First-principles data

SrPbCu4O6 (C2/m) (-4.5% uniaxial strain along [100]) was studied in DFT-r2SCAN, where its E(ε) − E(0) equals 19.92 meV/atom and its uniaxial tensile stress (negative in compression) equals -10.82 GPa.